DFT results

[r2SCAN] Mo2N (dimolybdenum nitride) (P-31m), fixed V2N cell: mean nearest-neighbour (NN) spacing = 1.963 Å, average Mo-site bond length (3 nearest neighbors) = 1.982 Å
[r2SCAN] Ti3MoSi2 (P-3m1), on the lattice of Ti3MoAl2: mean nearest-neighbour (NN) spacing = 2.652 Å, average Si-site bond length (14 nearest neighbors) = 2.989 Å
[r2SCAN] V3C2Si (P63/mmc), fixed Ti3C2Si cell: mean nearest-neighbour (NN) spacing = 2.194 Å, average distance from the V site to its first coordination shell = 2.119 Å
[r2SCAN] AgCuAsO4 (I-4), shear strain of +4.5% between the [100] and [001] directions: mean nearest-neighbour (NN) spacing = 1.828 Å, longest O–neighbour distance in the first coordination sphere = 1.701 Å
[PBEsol] MnInGaTe4 (I-4), on the lattice of MgInGaTe4: mean nearest-neighbour (NN) spacing = 2.685 Å, average Mn-site bond length (4 nearest neighbors) = 2.713 Å
[HSE06] BeHgMnSe3 (Imm2), fixed BeHgCdSe3 cell: mean nearest-neighbour (NN) spacing = 2.468 Å, average Mn-site bond length (4 nearest neighbors) = 2.576 Å
[r2SCAN] beta-CuCNS (P63mc), shear strain of +5.4% between the [0001] and [1-100] directions: mean nearest-neighbour (NN) spacing = 1.469 Å, shortest Cu–X distance (X in the first shell) = 1.885 Å, longest Cu–neighbour distance in the first coordination sphere = 1.885 Å
[r2SCAN] NbAl (Fd-3m), fixed WAl cell: mean nearest-neighbour (NN) spacing = 2.694 Å, average Nb-site bond length (8 nearest neighbors) = 2.694 Å
[r2SCAN] Ti3Al5 (P4/mmm), fixed Ti3Pd5 cell: mean nearest-neighbour (NN) spacing = 2.706 Å, average distance from the Al site to its first coordination shell = 2.824 Å
[r2SCAN] Ta3ZrVN5 (P3m1), fixed Ta3NbVN5 cell: mean nearest-neighbour (NN) spacing = 2.173 Å, average Zr-site bond length (6 nearest neighbors) = 2.286 Å
[HSE06] GaAl2B2N5 (Cm), shear strain of +1.8% between the [001] and [010] directions: mean nearest-neighbour (NN) spacing = 1.677 Å, shortest B–X distance (X in the first shell) = 1.562 Å, longest B–neighbour distance in the first coordination sphere = 1.726 Å
[r2SCAN] NbPt2Cu (Pmmm), fixed WPt2Cu cell: mean nearest-neighbour (NN) spacing = 2.666 Å, average Nb-site bond length (12 nearest neighbors) = 2.747 Å
[r2SCAN] MgCd2WO6 (R3), shear strain of +3% between the [0001] and [11-20] directions: mean nearest-neighbour (NN) spacing = 1.988 Å, shortest Mg–X distance (X in the first shell) = 2.036 Å
[rVV10] V2MoS5Te (P3m1), fixed W2MoS5Te cell: mean nearest-neighbour (NN) spacing = 2.440 Å, average V-site bond length (6 nearest neighbors) = 2.469 Å
[r2SCAN] CoPt2Ni (P2/m), ε_biax = +2.4% in the (001) plane, all other strains zero: mean nearest-neighbour (NN) spacing = 2.657 Å, shortest Pt–X distance (X in the first shell) = 2.657 Å, longest Pt–neighbour distance in the first coordination sphere = 2.774 Å
[r2SCAN] CsMgZn3Sb3 (Pmm2), fixed CsMgZn3As3 cell: mean nearest-neighbour (NN) spacing = 2.761 Å, average distance from the Sb site to its first coordination shell = 2.690 Å